DFT results

TlGaSSe (P63mc); HSE06+D3; lattice constant a: 3.823 Å; lattice constant c: 16.53 Å; density: 6.113 g/cm³; mean distance to the nearest neighbour: 2.516 Å; shortest distance from Ga to its first shell of neighbours: 2.398 Å; longest distance from Ga to its first shell of neighbours: 2.618 Å
Sr6AsP2At3 (C2/m), +2% uniaxial strain along [100]; r2SCAN meta-GGA; lattice constant a: 8.106 Å; lattice constant b: 13.71 Å; lattice constant c: 16.18 Å; density: 4.845 g/cm³; mean distance to the nearest neighbour: 3.194 Å; shortest distance from P to its first shell of neighbours: 3.038 Å
V3NbAl2N2 (P3m1); r2SCAN meta-GGA; lattice constant a: 2.885 Å; lattice constant c: 13.48 Å; density: 5.601 g/cm³; mean distance to the nearest neighbour: 2.205 Å; shortest distance from V to its first shell of neighbours: 1.999 Å; longest distance from V to its first shell of neighbours: 2.021 Å
Sn2HgS3 (I4/mmm); rVV10; lattice constant a: 4.060 Å; lattice constant c: 17.70 Å; density: 6.081 g/cm³; mean distance to the nearest neighbour: 2.873 Å